DFT results

SnSi5C6 in P31m
functional: PBEsol
polycrystalline transverse sound velocity: 6.271 km s⁻¹
Debye temperature from elastic constants: 921.8 K